When PdPt3Te3Se5 (R3) is calculated with r2SCAN (remark: doubtful: differences from other cells or methods may come from unequal k-meshes, smearings or other settings), the bulk modulus is 100 GPa.